DFT (PBEsol) predicts that Cu3Fe2Ni3 [Cmmm, orthorhombic] (remark: doubtful: the cell and its end members may not have kept one structure) has an alloy formation enthalpy from the Cmmm parent compounds Ni3Cu5 and Ni3Fe5 of 57.79 meV/atom.